Sr₃SnGe₂F₁₈ [#71] | WC (remark: doubtful: it includes the strain energy of another functional's geometry) | energy relative to the composition-weighted average of SrSnF₆ and SrGeF₆ in their Fm-3m forms: 3.729 meV per atom